{"compound": "bare NiSi(010), in the setting Pnma, whose b is the shortest axis", "system": "C atom (bonded to O and S, and to Si of the surface) of intact adsorbed COS, coverage 0.89 per nm²", "method": "PBEsol ΔSCF on r2SCAN+rVV10 geometries", "remark": "not checked against measurements; the thin slab distorts; the surface is metastable, as it has a lower form", "C 1s BE shift (adsorbate-free surface WF added, ref. C bound to O and S in COS gas) [eV]": -5.46}
{"compound": "Ru", "space_group": "P63/mmc", "system": "cleavage through a sheet of interstitial B in the (0001) plane, 3.95 B per nm² or 1 per 4 primitive cells of the plane, neutral cell, cut between atomic planes 2.13 Å apart, with B on the relaxed surface after cleaving", "method": "r2SCAN", "work function φ (of the face with B) [eV]": 5.48}
{"compound": "reaction of [In(H2O)6]³⁺ with C6H5N3 in water to yield [In(C6H5N3)(H2O)5]³⁺ and H2O", "system": "ligand, in any protonation state: benzotriazole", "method": "ωB97M-V/C-PCM//B3LYP-D4 with no outer waters", "remark": "the same calculation in ωB97M-V/SMD missed its lab check", "log₁₀ K_bind (25 °C)": 2.0}
{"compound": "a-InGaZnO4 (low density, 4.75 g/cc)", "system": "Ga atom (bonded to 5 O; 2.73 Å from the defect) at an O vacancy (charge +2; the missing O was bonded to 3 In and 1 Ga; nearest metals In at 2.4 Å, In at 2.6 Å, Ga at 2.7 Å, In at 3.0 Å and Zn at 3.6 Å)", "method": "r2SCAN", "remark": "such values missed their lab check; a learned potential made the glass; the structure isn't a minimum in HSE06; includes a lasting rearrangement of the glass", "C_Q(⁷¹Ga) [MHz]": -21.0, "η_Q": 0.61}
{"compound": "(0001) face of low quartz (α-SiO2), terminated by geminal silanols at 9.7 per nm²", "system": "O atom (bonded to O and Si of the surface) of reacted atomic O (turned into HO2 (with OH from the slab, on Si)), areal coverage of 0.70 per square nanometer", "method": "r2SCAN ΔSCF on r2SCAN+rVV10 geometries", "remark": "not checked against measurements; other products may be lower", "ΔBE_initial(O 1s) vs. O bonded to 2 H in H2O(g) [eV]": 1.90}
{"compound": "amorphous In-Ga-Zn oxide (In:Ga:Zn = 2:2:1)", "system": "In atom (bonded to 5 O and 1 H; to 6 O without the defect; 1.98 Å from the defect) at interstitial H (charge -1; as H on metal; nearest metals In at 1.9 Å, In at 2.0 Å, Ga at 2.8 Å, Ga at 3.0 Å and In at 3.3 Å)", "method": "LAK on r2SCAN geometries", "remark": "such values missed their lab check, which had only other elements; a learned potential made the glass; usually not the lowest form at this charge", "¹¹⁵In quadrupolar coupling constant C_Q [MHz]": 253}
{"compound": "the aqueous cleavage of the Si-N bond of SiH-NH at a corner of the cage Si4(NH)6, whose other corners bear H (a cluster model of silicon nitride) by water", "system": "3 further explicit waters, in pure water, associative path", "method": "ωB97M-V/SMD//B3LYP-D4", "remark": "this method missed its lab check; ωB97M-V's Si-N barriers are far below those from measured etch rates", "ΔE‡_elec(gas) contribution to ΔG‡ (25 °C) [kJ/mol]": 54.8, "continuum solvation contribution to the Gibbs energy of activation at 25 °C [kJ/mol]": -24.6, "ZPE correction to the activation free energy at 25 °C [kJ/mol]": 5.1, "thermal enthalpy contribution to the Gibbs free energy of activation at 25 °C [kJ/mol]": 0.0, "−TΔS‡ at 25 °C [kJ/mol]": 44.2}
{"compound": "tin-doped Hf0.5Zr0.5O2, monoclinic P21/c polymorph, 6.25% cation-site doping", "system": "in-plane cell vectors of the polar phase's (111) plane scaled by 0% biaxial strain, own orientation of lowest energy, one special quasi-random Hf15Zr15Sn2O64 cell", "method": "r2SCAN", "remark": "not checked against measurements; the monoclinic phase is strongly distorted", "short lattice constant of the pseudocubic cell [Å]": 5.079, "b_pc (a_pc ≤ b_pc ≤ c_pc) [Å]": 5.191, "longest pseudocubic lattice constant [Å]": 5.422}
{"compound": "gaseous SiH2⁻", "system": "doublet, anion of: silylene", "method": "ωB97X-D3(BJ)", "zero-point energy correction [eV]": 0.297}
{"compound": "perovskite-structured KNbO3", "system": "unstressed R3m structure", "method": "r2SCAN+rVV10", "remark": "not checked against measurements; one mode may be slightly unstable", "O contribution to the valence band maximum": 1, "fractional contribution of niobium to the conduction band edge": 0.84, "fractional contribution of oxygen to the conduction band edge": 0.15}
{"compound": "interstitial H near the monoclinic HfO2(001)/amorphous SiO2 interface", "system": "3.4 Å from interface 2 in a-SiO2, bonded to 1 O for q = +1 and to 1 Si for q = -1", "method": "TASK", "remark": "one site in one model; its depth differs with its charge; the same calculation in HSE06 missed its lab check", "E(+1/-1) − E_v, m-HfO2 [eV]": 3.60}
{"compound": "V_O–H complex near the a-Al2O3/a-InGaZnO4 interface", "system": "1.5 angstroms inside the InGaZnO4 (amorphous) from interface 1", "method": "HSE06", "remark": "one site in one model; the carrier is trapped on other atoms nearby; not checked against measurements", "binding energy of H relative to a free H atom (positive if bound), charge state +1 before and after binding [eV]": 3.05}